Ta_Rh at the Σ5 (310)[001] STGB of CsCl-type RhAl (most stable solute configuration, Γ = 1/0.84 atoms/nm²) was studied in r²SCAN, where its closest Ta-Al separation at the solute atom equals 2.72 angstrom, its closest Ta-Rh separation at the solute atom equals 2.79 angstrom, its local magnetic moment of the Ta solute from Hirshfeld analysis equals 0.29 Bohr magnetons and its V_Vor(Ta solute) equals 16.4 Å³.
Within r²SCAN, Ta-for-Cu substitution at the (101)[010] symmetric tilt grain boundary in the θ phase CuAl2 (most stable solute configuration, Γ = 1/0.92 atoms/nm²) (remark: a lower structure of the clean boundary exists) is found to have a closest Ta-Al separation at the solute atom of 2.58 angstrom, a closest Ta-Cu separation at the solute atom of 2.99 angstrom and a V_Vor(Ta solute) of 16.1 Å³.